Within PBEsol on HSE06 geometries, a complex of substitutional Au and substitutional C (Au_Si–C_Si) in diamond cubic silicon (space group Fd3̄m) (charge 0, spin 1/2, about Cs symmetry, nucleus: Au with 1 C at 2.23 Å and 3 Si at 2.47 to 2.52 Å, part of the defect, 2.52 Å from the atom with the most spin) is found to have a net spin on the atom (in its Voronoi cell) of 0.150 electrons.
The Si self-interstitial (Siᵢ) in 4H-silicon carbide (space group P6₃mc) (4H polytype, charge -1, spin 1/2, about C1 symmetry, nucleus: Si with 4 C at 1.83 to 1.90 Å, 2.76 Å from the atom with the most spin) was studied in r2SCAN on HSE06 geometries (remark: this charge is never the stable one), where its net spin on the atom (in its Voronoi cell) equals 0.013 electrons.
A complex of the O self-interstitial and the O self-interstitial (Oᵢ–Oᵢ) in monoclinic hafnia (space group P2₁/c) (charge +1, spin 1/2, about C1 symmetry, nucleus: Hf with 8 O at 2.08 to 2.26 Å, 2.21 Å from the atom with the most spin) was studied in PBEsol on HSE06 geometries, where its net spin on the atom (in its Voronoi cell) equals -0.008 electrons.